compound, space group, theory, result
B2CS, No. 122, HSE, calculated least direct gap 2.21 eV
La2CaGeO6, No. 14, HSE, calculated least direct gap 6.31 eV
sulvanite-type NbCu3S4, -, HSE, calculated least direct gap 3.12 eV
CaZrB2O6, No. 148, HSE, calculated least direct gap 6.29 eV
Ga2GeTe, No. 122, HSEsol, calculated least direct gap 1.10 eV; calculated band gap with spin-orbit coupling 0.91 eV; density 5.45 g/cm³; energy above competing phases -15 meV/atom
SnTiO4, No. 113, HSE, calculated least direct gap 3.50 eV; calculated band gap with spin-orbit coupling 3.50 eV
Cu3Ca2O5, No. 65, r2SCAN+rVV10, calculated least direct gap 1.14 eV
CsI2, No. 139, r2SCAN+rVV10, calculated least direct gap 1.78 eV